decomposition of adsorbed CH<sub>3</sub>CO to adsorbed CH<sub>3</sub> and adsorbed CO on the Mo(110) surface by optB88-vdW//rev-vdW-DF2 (remark: not checked against measurements) => reaction energy for separately adsorbed reactants and products 0.05 eV
amorphous SiO2 with 4.1 OH per nm², reaction C4H12NSi* + H2 → C4H13NSi + H* at a full inhibitor layer of bis(dimethylamino)dimethylsilane (bound by SiMe2(NMe2)2 + H* → SiC4H12N* + C2H7N; 2.1 per nm²), 1.45 nm² cell, gas at 10 Pa by transition-state theory on r2SCAN+rVV10 (remark: this method missed its lab check on layers' densities and losses; one patch of a glass that a learned potential made; the slab has a lower form) => k<sub>B</sub> T² d ln k/dT for the reaction from the adsorbed state at 250 °C 2.57 eV, log10 A (s⁻¹), reaction from the adsorbed state, 250 °C 11.3, log10 of the rate constant from the adsorbed state in s⁻¹ at 250 °C -13.4, log10 of the back-reaction rate constant in s⁻¹ at 250 °C -2.2, −k<sub>B</sub> d ln k<sub>des</sub>/d(1/T) of the gaseous product at 250 °C 0.57 eV, log10 of the pre-exponential factor for product desorption in s⁻¹ at 250 °C 17.1
second intermediate in the aqueous cleavage of the Sn-O bond of Sn(OH)3-OSn(OH)3 (a cluster model of SnO2) by HO2⁻ (keeping its O-O bond), 3 further explicit waters, etchant at 1 mol/L, a path on which the metal first binds the new group; at this point: with the bond whole and a new group other than water on the metal by B3LYP-D4/C-PCM => Sn–O(leaving group) distance 2.070 angstrom
loss of one H atom from adsorbed CH<sub>2</sub>CN to the W(110) surface, leaving CHCN* and H* by rev-vdW-DF2 (remark: not checked against measurements) => reaction energy for separately adsorbed reactants and products -0.27 eV
Ruddlesden-Popper form of Ba<sub>3</sub>Ti<sub>2</sub>O<sub>7</sub>, (001) film at +2% biaxial strain, space group Fmm2 by r2SCAN+rVV10 (remark: not checked against measurements) => avg. bond distance for Ba 2.817 angstrom, minimum bond length around Ba 2.712 angstrom, Ba effective coordination number 9.7, maximum Ba displacement from the ideal position 0.12 angstrom, avg. bond distance for Ti 1.948 angstrom, minimum bond length around Ti 1.873 angstrom
gas-phase proton-transfer reaction Ni(CH<sub>2</sub>CHCH<sub>2</sub>)<sub>2</sub> + HCOOH → Ni(CH<sub>2</sub>CHCH<sub>2</sub>)(HCOO) + CH<sub>3</sub>CHCH<sub>2</sub> by ωB97X-D3(BJ) => length of the newly formed Ni–O bond in the first product 1.97 angstrom, Mayer bond order of the new Ni-O bond in the first product 0.99, Hirshfeld partial charge on the Ni atom of the first product 0.18 e, new H–C bond length in the second product 1.10 angstrom, second-product Mayer bond order for the newly created H–C bond 0.96
gas-phase dissociative ionization e⁻ + Rh(NH2)(chd) → Rh(NH2)⁺ + chd + 2 e⁻, chd: 1,3-cyclohexadiene by PBE0-D3(BJ)//ωB97X-D3(BJ) (remark: not checked against measurements) => 0 K thermochemical limit for the reaction 10.37 eV
VAl3 (I4/mmm), (101) surface, outer planes as cut: Al/Al/Al/V at depths of 0.0/0.9/1.7/2.6 Å, axes: 3.8 × 3.8 × 8.3 Å by optB88-vdW//rev-vdW-DF2 (remark: not checked against measurements) => specific surface energy (at mid-range chemical potentials) 1.66 J m-2
amorphous SiBCN with 8% H (modelled as Si28B24N54C8H10), reaction B-N + H2 → B-H + H-N of one molecule with one B-N bond, at one 1.46 Å bond picked as typical, with the attacked B bonded to 2 N and 1 C, and the leaving N to 2 B and 1 Si at angles of 113° and 137° to the bond by PBE0-D3(BJ) on r2SCAN+rVV10 geometries (remark: the glass is a bond-switching model; this glass's gap and easiest reactions may be those of defects) => calculated E<sub>g</sub>(Γ) before the molecule arrives 4.30 eV, calculated cell bandgap at the Γ point with the molecule adjacent, prior to reaction 4.29 eV, calculated HOMO–LUMO gap of the transition-state cell at Γ 4.27 eV, calculated product-state energy gap of the cell at the Gamma point 4.31 eV
bare AlN (10-10) substrate, O atom (bonded to H and C; donating an H bond to N) of intact adsorbed acetic acid, coverage = 1.08/nm2 by r2SCAN ΔSCF on r2SCAN+rVV10 geometries (remark: its lab check passed, but had no case like this; at best metastable, as a reacted form is lower) => O 1s XPS peak position on a binding-energy scale zeroed at the adsorbate-free surface's vacuum level and calibrated with one measured line 536.30 eV
β-Si<sub>3</sub>N<sub>4</sub> (0001) with surface densities of 6.0 nm⁻² for NH<sub>2</sub> and 6.0 nm⁻² for NH, O atom (in C6H15O3Si; bonded to C and Si; accepting an H bond from N; one of 3 alike) of the adsorbed product of the step N-H* + Si(OEt)4 → N-Si(OEt)3* + EtOH, coverage = 0.67/nm2 by HSE06 ΔSCF on r2SCAN+rVV10 geometries (remark: not checked against measurements; the product may have lower forms) => O 1s XPS chemical shift with respect to gaseous tetraethyl orthosilicate (O bonded to C and Si) -1.24 eV
a-InGaZnO<sub>4</sub> slab with 6.9 surface OH per nm², reaction C4H9S* + H* → BuSH at a full inhibitor layer of butanethiol (bound by BuSH + OH* → C4H9S* + H2O; 5.2 per nm²), in-plane cell area 1.16 nm² by transition-state theory on r2SCAN+rVV10 (remark: this method missed its lab check on layers' densities and losses; one patch of a glass that a learned potential made; the slab has a lower form) => base-10 logarithm of the product desorption rate constant in s⁻¹ at 250 °C 9.7
HI adsorbate on a clean TiO<sub>2</sub>(101) substrate (anatase phase), coverage 0.86 per nm², reacted: split into I (on Ti) and H (on O), 1 I-H bond opened by HSE06-D3//r2SCAN+rVV10 (remark: not checked against measurements; other products may be lower) => reaction energy for chemisorption from the gas, with reaction at the surface (negative = exothermic) -1.23 eV
lone zirconium atom on a free-standing one-layer 1H-NbS<sub>2</sub> membrane with one missing S atom in the top face by rev-vdW-DF2 (remark: the same calculation in r2SCAN+rVV10 missed its lab check) => maximum binding energy over all sites, relative to the free atom (positive = bound) 7.35 eV, saddle-point energy for permeation relative to the free atom -5.21 eV, energy of the Zr atom at its global minimum site, bulk Zr as reference -1.00 eV, E<sub>f</sub> of the penetration transition state (μ_Zr = bulk Zr) 1.14 eV, energy change from an adatom on the pristine sheet to the most stable site 0.67 eV, energy at the top of the pass-through path measured from the adatom state on the pristine monolayer 2.81 eV
reactant complex (RC) of the protolysis NbCl<sub>5</sub>(g) + HCOOH(g) → Nb(HCOO)Cl<sub>4</sub>(g) + HCl(g), spin-zero state by ωB97X-D3(BJ) => interatomic distance R(Nb-Cl) for the bond cleaved during the reaction 2.40 angstrom, MBO(Nb–Cl) for the bond broken during the reaction 0.91, interatomic distance R(H-O) for the bond cleaved during the reaction 0.99 angstrom, MBO(H–O) for the bond broken during the reaction 0.87, Nb–O distance (bond formed in the reaction) 2.25 angstrom, Mayer bond order of the Nb–O bond formed in the reaction 0.31
Cu (111), bare, reaction HfCp(NMe2)3 → C11H22HfN3* + H* (by C-H scission; HfCp(NMe2)3 = (cyclopentadienyl)tris(dimethylamido)hafnium) at a full inhibitor layer of butanethiol (bound by BuSH → C4H9S* + ½ H2; 6.1 per nm²), less one molecule per cell,, cell footprint 1.48 nm², gas pressure set to 10 Pa by transition-state theory on rev-vdW-DF2//r2SCAN+rVV10 (remark: not checked against measurements; a product has no bond to the surface, and might desorb; a surface atom is drawn up, over an unknown barrier; an unconfirmed saddle; assumes that the H is carried off; with estimated vibrations) => common logarithm of the net per-site reaction rate in s⁻¹ at 150 °C, competition from other reactions ignored -25.5, common logarithm of the net per-site reaction rate in s⁻¹ at 250 °C, competition from other reactions ignored -21.1, common logarithm of the net per-site reaction rate in s⁻¹ at 350 °C, competition from other reactions ignored -18.1
gaseous MoBr5⁻, triplet, anion of: molybdenum pentabromide by B2GP-PLYP-D3(BJ)//ωB97X-D3(BJ) (remark: the singlet is spin-contaminated, so the true gap is probably about twice this) => singlet energy relative to the triplet (without ZPE) 0.36 eV
tetragonal CuPSiZr (No. 129), r2SCAN-relaxed structure by r2SCAN + Boltzmann transport with a constant mean free path (remark: this method missed its lab check; the bands' parts of the mean Hall coefficient nearly cancel, so unequal scattering could change even its sign; so anisotropic that a polycrystal's value can lie far from the mean) => Hall carrier density at 295 K from the absolute value of the average Hall coefficient 0.750 ×10²² cm⁻³, Hall mobility at 295 K divided by the mean free path in nm 2.61 cm²/Vs
gas-phase reaction MoCl5 + Si(NH2)(OSiH3)3 → Mo(NH2)Cl4 + SiCl(OSiH3)3, second reactant: a molecular model of an amino group on oxide; surface modeled: silicon oxynitride by PBE0-D3(BJ)//ωB97X-D3(BJ) (remark: not checked against measurements) => activation enthalpy ΔH‡ at 298 K for the doublet pathway from isolated reactants 0.2 kJ/mol
a-InGaZnO (In:Ga:Zn = 4:2:3), H atom (of a hydroxyl; nearest O at 0.995 and 1.82 Å; its O has In at 2.23 Å (which has 5 O), In at 2.26 Å (6 O), In at 2.31 Å (5 O)) at interstitial H (charge +1; as a hydroxyl; nearest metals In at 2.6 Å, In at 2.6 Å, In at 2.7 Å, Ga at 2.8 Å and In at 3.0 Å) by HSE06 on r2SCAN geometries (remark: such values missed their lab check, which had only other elements; a learned potential made the glass) => NQCC C_Q for ²H 0.208 MHz, EFG asymmetry parameter η 0.06
boron-doped GaN, hexagonal BN-like polymorph with planarity enforced, 8.33% cation-site doping, -2% biaxial strain relative to the wurtzite phase's (0001) plane, one Ga<sub>44</sub>B<sub>4</sub>N<sub>48</sub> SQS cell by r2SCAN+rVV10 => effective coordination number of gallium 3.2, mean bond length of gallium atoms 1.844 angstrom, effective coordination number of boron 3.0, mean bond length of boron atoms 1.464 angstrom, effective coordination number of nitrogen 2.7, mean bond length of nitrogen atoms 1.756 angstrom
ceria (CeO<sub>2</sub>) (No. 225), Al<sub>i</sub> defect by HSE (remark: r2SCAN misplaces the host's 4f levels; a lower state may be missing; may be too deep; the host's gap may be too narrow; a less sure level; this method missed its lab check) => ε(3+/2+) − E<sub>v</sub> 2.94 eV, E<sub>c</sub> − ε(3+/2+) 0.69 eV
the reaction CH2OH* → CHOH* + H* on Si-terminated tetragonal MoSi2(112) by harmonic transition-state theory on rev-vdW-DF2 (remark: this method missed its lab check on barriers; the barrier may be too low, as DFT didn't follow the whole path) => log10(k<sub>f</sub>/s⁻¹) at 200 °C -1.2, log10(k<sub>f</sub>/s⁻¹) at 300 °C 1.2, log10(k<sub>f</sub>/s⁻¹) at 400 °C 2.9
CsCl-type AgLi, r2SCAN-relaxed structure by r2SCAN + SOC + Boltzmann transport with a constant mean free path (remark: not checked against measurements) => [ρ(B) − ρ(0)]/ρ(0) (orbital, B ⊥ J, mean of three axes, Bλ = 100 T nm) 0.73 %, [ρ(B) − ρ(0)]/ρ(0) (orbital, B ⊥ J, mean of three axes, Bλ = 1000 T nm) 25 %, longitudinal orbital MR (three-axis average, field × mean free path = 100 T nm) 0.086 %, longitudinal orbital MR (three-axis average, field × mean free path = 1000 T nm) 1.2 %
gas-phase ion-pair formation e⁻ + GaMeBr → GaBr⁻ + CH3⁺ + e⁻ by ωB97M-V//ωB97X-D3(BJ) (remark: not checked against measurements) => 0 K thermochemical limit for the reaction 10.29 eV
reactant complex of the gas-phase abstraction Ru(C2H5)Cp(CO)2 + CH3 → Ru(CH3CH)Cp(CO)2 + CH4, total electron spin 1/2 by r2SCAN-D4//ωB97X-D3(BJ) (remark: not checked against measurements) => H(298 K) − ΣH(free reactants, 298 K) -2.4 kJ/mol
cubic Ir (No. 225), exchange of a solute Sn atom with a neighboring Ir vacancy, jump vector (0, 0.5, 0.5) in fractional coordinates, jump length 2.72 Å by GGA-PBEsol (remark: not checked against measurements) => saddle-point energy relative to the initial state 0.76 eV
a-InGaZnO (In:Ga:Zn = 3:1:1), O vacancy holding one H (charge 0; as H on metal; the missing O was bonded to 3 In; nearest metals In at 1.9 Å, In at 2.1 Å, In at 2.5 Å, Zn at 2.6 Å and In at 3.6 Å) by HSE06 on r2SCAN geometries (remark: not checked against measurements; a learned potential made the glass; this form is never the stable one in HSE06) => overall ESR hyperfine broadening from In, Ga and H nuclei (standard deviation σ) 330.4 mT, standard deviation of the full EPR spectrum due to In, Ga and H hyperfine splittings excluding the largest-contributing nucleus 183.8 mT, participation ratio (PR) of the spin density as a fraction of a roughly 170-atom cell 0.042
beta-Ga<sub>2</sub>O<sub>3</sub>, Nb<sub>Ga</sub> defect, Ga_oct site, defect charge +2 by HSE => minimum principal value of the onsite force-constant tensor Φ<sub>ii</sub> of the niobium atom 25.6 eV/Å², intermediate principal value of the onsite force-constant tensor Φ<sub>ii</sub> of the niobium atom 29.4 eV/Å², largest eigenvalue of the on-site force-constant matrix of Nb 35.7 eV/Å²
Si-O bond-breaking step in the etching of borosilicate glass by aqueous F⁻ (cluster model Si(OH)<sub>3</sub>-OB(OH)<sub>2</sub>), 3 additional explicit H₂O, etchant at 1 mol L⁻¹, associative reaction path by DLPNO-CCSD(T)/CBS//B3LYP-D4 plus ωB97M-V/SMD solvation (remark: this method missed its lab check) => G<sub>rel</sub> of the reactant complex (RC) at 25 °C, with the infinitely separated reactants set to zero 12.0 kJ/mol, G(TS1) − G(separated reactants) for Si–F formation at 25 °C 37.7 kJ/mol, Gibbs free energy of the intermediate (adduct) relative to the separated reactants at 25 °C 8.7 kJ/mol, free energy of the second transition state (Si–O bond breaking) relative to the isolated reactants at 25 °C 46.4 kJ/mol, ΔG of the product complex vs. separated reactants (25 °C) 14.4 kJ/mol
tetragonal AsTa (No. 109), freestanding 0.67 nm thick membrane with (112) surface orientation, made, 6 atomic planes, top and bottom surfaces differ, upper one terminated by Ta by r²SCAN (remark: magnetic here, unlike the bulk, perhaps spuriously) => relaxed d_1,2 (top layer = 1, negative for inverted layer order) -0.167 angstrom, relaxed d_2,3 (top layer = 1) 2.111 angstrom, relaxed d_3,4 (top layer = 1) 0.511 angstrom
C occupying a single Ru vacancy in CsCl-type RuSi, 0.2 Å below the mixed Ru–Si termination of the (110) surface, off-site relaxation of C by rev-vdW-DF2 => C height above the topmost atoms of the clean surface -0.06 angstrom, C displacement from the ideal lattice site 2.15 angstrom, shortest d(C–Si) 1.80 angstrom, shortest d(C–Ru) 2.12 angstrom, Bader charge on C -1.75 e, greatest distance moved by a host atom 0.37 angstrom